Q: What does DFT-PBE give for Ga3Al3Sb2P4 (#8) (remark: doubtful: it includes the strain energy of another functional's geometry)?
A: The formation energy is -0.37 eV per atom.

Task: estimate the DFT-PBE result for the (110) facet of ordered Hf0.5Zr0.5Zn (#99) (film 8.7 angstroms in thickness).
Answer: density of states within about 0.2 eV of the Fermi level 0.875 states/eV per atom